At the GGA-PBEsol level, AgAuO4Tl2 (No. 187) (remark: doubtful) shows a density of states within about 0.4 eV of the Fermi level of 0.172 states/eV per atom.